## amorphous Al2O3 surface bearing 7.2 OH groups per nm², bis(acetylacetonato)dioxomolybdenum adsorbed on a full inhibitor layer of acetic acid (bound by AcOH + OH* → C2H3O2* + H2O; 5.4 per nm²), 1.11 nm² supercell
transition-state theory on HSE06-D3(BJ)//r2SCAN+rVV10 results
remark: not checked against measurements; crowded by its periodic images; one patch of a glass that a learned potential made; the reference layer relaxed to a lower form; the slab has a lower form; with estimated vibrations
Arrhenius activation energy for molecular desorption (250 °C): 0.88 eV
150 °C rate constant for desorption as the intact molecule, as log10(k/s⁻¹): 8.1
250 °C rate constant for desorption as the intact molecule, as log10(k/s⁻¹): 10.1
350 °C rate constant for desorption as the intact molecule, as log10(k/s⁻¹): 11.4